Simulation summary

| compound | space group | system | method | energy of the spin-disordered state relative to the magnetically ordered state [meV per spin] | local magnetic moment ratio m_disordered/m_ordered [%] | pressure change ΔP induced by magnetic disorder [GPa] |
|---|---|---|---|---|---|---|
| FeO(OH) | P1, no. 1 | transition: Curie | r2SCAN | 59 | 100 | 0.3 |
| VMnP | Pnma | transition: Néel | PBE | 68 | 87 | -0.5 |
| MnCoP | Pnma | transition: Curie | r2SCAN | 187 | 103 | 3.6 |
| SrMn2Si2 | I4/mmm | transition: Néel | PBE | 143 | 97 | -0.2 |
| Heusler Co2MnSb | Fm-3m, no. 225 | transition: Curie | PBE | 123 | 83 | -1.5 |